DFT results

According to LDA, SnSiBi2Te6 (No. 157) (remark: doubtful: it includes the strain energy of another functional's geometry) has an energy relative to the composition-weighted average of SnBiTe3 and SiBiTe3 in their P-31m forms of 5.546 meV atom⁻¹.